{"formula": "BaSrSnTe3", "sg": "C2", "xc": "PBEsol", "excess enthalpy over a mechanical mixture of C2/c Ba2SnTe3 and C2/c Sr2SnTe3 [meV atom⁻¹]": 9.843, "orientationally averaged effective hole mass (harmonic average) [m_e]": 0.532}